Simulation summary

Pt$_4$AlGa$_3$Ge$_4$ (P$\bar{4}$3m), under uniaxial strain of +2% in the [001] direction, other dimensions fixed; CHGNet 0.3.0 (machine-learned potential); total energy per atom referenced to zero strain 2.270 meV atom⁻¹; σ (uniaxial, tension positive) 2.160 GPa
CaH$_2$ (Fm$\bar{3}$m); DFT-HSE06; calculated E$_{gap}$ 1.07 eV